Computed values

gas-phase reaction SiBr2(CH3)2 → SiBr(CH2)(CH3) + HBr / ωB97M-V//PBE0-D3(BJ) (remark: not checked against measurements) / Δ_rH(298 K) 324.8 kJ/mol
In(CH3)3 + SiH2 → In(SiH2CH3)(CH3)2 (insertion, gas phase) / PBE0-D3(BJ)//ωB97X-D3(BJ) / Δ_rH(298 K) -285.7 kJ/mol
gas-phase abstraction Pt(CH3)3Cp + OH → Pt(CH2)(CH3)2Cp + H2O / PBE0-D3(BJ)//ωB97X-D3(BJ) (remark: the same calculation in ωB97M-V missed its lab check on transition metals' reaction enthalpies) / Δ_rH(298 K) -75.4 kJ/mol
the gas-phase reaction MoO2Br2 + Si(NH2)(OSiH3)3 → MoO2(NH2)Br + SiBr(OSiH3)3, second reactant: a molecular model of an amino group on oxide; surface modeled: silicon oxynitride / r2SCAN-D4//ωB97X-D3(BJ) (remark: not checked against measurements) / Δ_rH(298 K) 21.2 kJ/mol
gas-phase reaction Ir(acac)(CO)2 + NH3 → Ir(NH2)(CO)2 + Hacac, acac: acetylacetonato / CCSD(T)//PBE0-D3(BJ) (remark: not checked against measurements) / ΔH_rxn at 298 K 139.0 kJ/mol
gas-phase reaction CH3NHCH2CH2N(CH3)CH3 → CH3N(CH3)CHCH2 + CH3NH2 / RPBE//PBE0-D3(BJ) (remark: not checked against measurements) / Δ_rH(298 K) 3.5 kJ/mol
homogeneous gas-phase silylation step B(CH3)3 + SiH4 → CH3B(CH3)SiH3 + CH4 / r2SCAN-D4//ωB97X-D3(BJ) (remark: not checked against measurements) / Δ_rH(298 K) 23.7 kJ/mol
gas-phase reaction CH2CHCHCCCH2 → CH2CHCCCCH + H2 / PBE0-D3(BJ) (remark: not checked against measurements) / Δ_rH(298 K) 170.7 kJ/mol / ΔS_rxn (298 K, 1 bar) 124 J/(mol K)
gas-phase reaction Hf(OiPr)4 + H2O → Hf(OH)(OiPr)3 + iPrOH / r2SCAN-D4//PBE0-D3(BJ) (remark: not checked against measurements) / ΔH_rxn at 298 K 10.6 kJ/mol
gas-phase reaction Ge(nBu)Cl3 → GeHCl3 + C4H8, C4H8: 1-butene / PBE0-D3(BJ) (remark: not checked against measurements) / ΔH_rxn at 298 K 145.5 kJ/mol / ΔS_rxn at 298 K and 1 bar 165 J/(mol K)
the gas-phase reaction CH3CH(CH3)NCCH2 → CH3CHCH2 + CH2CNH / ωB97M(2)//PBE0-D3(BJ) (remark: not checked against measurements) / Δ_rH(298 K) 88.1 kJ/mol
gas-phase reaction MoOF4 + Si(NH2)(OSiH3)3 → Mo(OSi(OSiH3)3)(NH2)F4, second reactant: a molecular model of an amino group on oxide; surface modeled: silicon oxynitride / r2SCAN-D4//ωB97X-D3(BJ) (remark: not checked against measurements) / Δ_rH(298 K) -32.0 kJ/mol
the gas-phase reaction Hf(N(CH3)2)3Cp + SiH3NHSiH3 → Hf(N(SiH3)2)(N(CH3)2)3 + CpH, second reactant: a molecular model of an imide bridge; surface modeled: silicon nitride / PBE0-D3(BJ)//ωB97X-D3(BJ) (remark: not checked against measurements) / Δ_rH(298 K) 45.5 kJ/mol
gas-phase reaction CH3CHCHC(CH3)O → CH3CHCHCO + CH3 / r2SCAN+rVV10//PBE0-D3(BJ) / Δ_rH(298 K) 315.2 kJ/mol
the gas-phase insertion MoOCl4 + SiH2 → MoO(SiH2Cl)Cl3 / PW6B95-D3(BJ)//ωB97X-D3(BJ) (remark: the same calculation in ωB97M-V missed its lab check on transition metals' reaction enthalpies; a species has a lower, rearranged form) / Δ_rH(298 K) -296.0 kJ/mol
gas-phase formation of CuH and AlH2Cl from CuCl and AlH3 via ligand exchange / ωB97M-V//ωB97X-D3(BJ) (remark: not checked against measurements) / Δ_rH(298 K) -42.8 kJ/mol / ΔG of reaction at 100 °C and 1 bar -44.5 kJ/mol / ΔG of reaction at 200 °C and 1 bar -45.1 kJ/mol / ΔG of reaction at 300 °C and 1 bar -45.6 kJ/mol / ΔG of reaction at 400 °C and 1 bar -46.2 kJ/mol
gas-phase reaction Al(N(CH3)2)(C2H5)2 → Al(C2H5)2 + N(CH3)2 / ωB97M-V//PBE0-D3(BJ) (remark: not checked against measurements) / Δ_rH(298 K) 401.6 kJ/mol
the gas-phase ligand exchange MoOCl4 + Al(CH3)3 → MoO(CH3)Cl3 + Al(CH3)2Cl / PBE0-D3(BJ)//ωB97X-D3(BJ) (remark: not checked against measurements) / Δ_rH(298 K) -82.5 kJ/mol
gas-phase reaction SiH3F → SiH2F + H / ωB97M-V//PBE0-D3(BJ) (remark: not checked against measurements) / Δ_rH(298 K) 395.2 kJ/mol
the gas-phase reaction TiCp(OtBu)3 → TiCp(OH)(OtBu)2 + Me2C=CH2 / PBE0-D3(BJ) (remark: not checked against measurements) / ΔH_rxn at 298 K 80.4 kJ/mol / ΔS_rxn at 298 K and 1 bar 194 J/(mol K)
homogeneous gas reaction in which PtCl2(CO)2 oxidatively adds SiH2Cl2 to afford PtH(SiHCl2)Cl2(CO)2 / ωB97M-V//ωB97X-D3(BJ) (remark: this method missed its lab check on transition metals' reaction enthalpies) / Δ_rH(298 K) 11.3 kJ/mol / ΔG of reaction at 100 °C and 1 bar 71.2 kJ/mol / ΔG of reaction at 200 °C and 1 bar 88.3 kJ/mol / ΔG of reaction at 300 °C and 1 bar 105.3 kJ/mol / ΔG of reaction at 400 °C and 1 bar 122.3 kJ/mol
the gas-phase reaction Pt(acac)2 → Pt(acac) + acac, acac: acetylacetonate / CCSD(T)//PBE0-D3(BJ) (remark: not checked against measurements) / Δ_rH(298 K) 469.5 kJ/mol
gas-phase reaction Nb(CH3)3Cl2 → Nb(CH3)Cl2 + C2H6 / RPBE//PBE0-D3(BJ) (remark: not checked against measurements) / Δ_rH(298 K) 63.8 kJ/mol
SiCl(CH3)3 + SiH2 → CH3Si(CH3)2SiH2Cl (insertion, gas phase) / ωB97M-V//ωB97X-D3(BJ) / Δ_rH(298 K) -190.4 kJ/mol / ΔG of reaction at 100 °C and 1 bar -135.8 kJ/mol / ΔG of reaction at 200 °C and 1 bar -120.4 kJ/mol / ΔG of reaction at 300 °C and 1 bar -105.0 kJ/mol / ΔG of reaction at 400 °C and 1 bar -89.6 kJ/mol